SrZrO3 (Pnma), (001) surface, 5.8 Å film / DFT (PBE) / ionization potential: 5.32 eV
indium gallium aluminum arsenide (InGa2Al2As5) (Imm2), (010) surface, film 6.1 angstroms in thickness / DFT-LDA / ionization potential: 5.23 eV
wurtzite cadmium(II) telluride, (10-10) surface, film 12.1 angstroms in thickness / AM05 / ionization potential: 5.31 eV [measured: CdTe (F-43m): ionisation energy = 5.78 eV]
Ga2SeS, S_Se[0] in a sheet, supercell size: 48 atoms / DFT-LDA / ionization potential: 5.71 eV
potassium iodide, (001)-cut slab, thickness ≈ 11 Å, Na substituted for the outermost K / HSE06@PBE / ionization potential: 6.78 eV
In3Al2P4As (R3m), (11-20) surface, 6.1 Å film / DFT-LDA / ionization potential: 5.56 eV
AlBN2 (R3m), (11-20) surface, film 5.7 angstroms in thickness / DFT (PBEsol) / ionization potential: 5.34 eV
gallium aluminum indium nitride (Ga3AlIn2N6) (P31m), (10-10) surface, film 4.9 angstroms in thickness / DFT (PBEsol) / ionization potential: 5.18 eV